compound  system  method  remark  length of the shortest adsorbate-to-surface W-Ru bond [Å]
WF6 on clean RuAl(110)  molecularly adsorbed at 1.00 per nm²  rev-vdW-DF2  partly dissociated, with a bond stretched by over 18%; at best metastable, as a reacted form is lower in r2SCAN+rVV10  2.37